First-principles data

Task: estimate the r2SCAN+rVV10 result for the (100) surface of Pd2Ge (space group I4/mmm) (13.9 Å film).
Answer: specific surface energy 1.44 J m-2

Task: estimate the DFT-r2SCAN result for the (100) surface of Li3UO4 (space group I4/mmm) (4.4 Å slab).
Answer: ionization energy 2.97 eV